We ran DFT (r2SCAN) on SiTe2 (Ibam) and found that its magnetic moment per atom is 0.00 μ_B/atom.
We ran RPBE on the (001) surface of Pd7PtIn2Al2 (Pmm2) (remark: on the PdIn side of (001), C next to Pd, O to In and Pd) and found that its RPBE energy barrier for dissociative chemisorption of CO2(g) is 1.97 eV, its final-state energy EFS for CO2 dissociation (adjacent fragments, RPBE) is 1.65 eV and its RPBE transition-state energy for CO2 dissociation is 1.97 eV.
When the (210) surface of Mo2Ga3 (P4/mbm) is calculated with DFT (r2SCAN) (remark: perhaps lowered by a distortion), the surface energy γ is 1.05 J/m2.
When half-Heusler MnCoSb (#216) is calculated with DFT (r2SCAN), the ρ_calc is 7.84 g/cm^3, the decomposition energy ΔEd (compound minus competing phases) is 48 meV per atom, the cohesive energy Ec is 3.64 eV atom⁻¹ and the Fermi-level density of states is 0.68 per eV per atom.
We ran rev-vdW-DF2 on NH4Mo5S10·2NH3 (#6) and found that its ρ_calc is 3.47 g/cm^3, its decomposition energy ΔEd (compound minus competing phases) is 17 meV per atom and its Fermi-level density of states is 0.37 per eV per atom.
We ran DFT (r2SCAN) on the ScCoGa(010) surface (#62) and found that its E_vac − EF is 4.04 eV.
We ran DFT (r2SCAN) on TiW2C2 (#166) and found that its shear modulus is 154 GPa and its modulus of elasticity in tension is 396 GPa.
When YThCu6Be4 (P6/mmm) is calculated with DFT (r2SCAN), the volume per atom is 13.7 Å3/atom.
We ran the study of doping limits (r2SCAN+rVV10, against HSE06's band edges) on NaSr4GaAs2Te3 (#14) and found that its p-type Fermi-level pinning energy above the valence-band maximum is 0.60 eV and its n-type dopability limit below the conduction-band minimum (CBM) is 0.62 eV.
When CaYMgTaO6 (Pc) is calculated with PBE0, the electronic band gap at the PBE0 level is 6.80 eV.
When BeCrO4 (beryllium chromate) (#82) is calculated with r2SCAN+rVV10, the bulk modulus B is 15 GPa.
When Sr16PtSn7O32 (#10) is calculated with r2SCANh, the theoretical electronic band gap is 3.67 eV.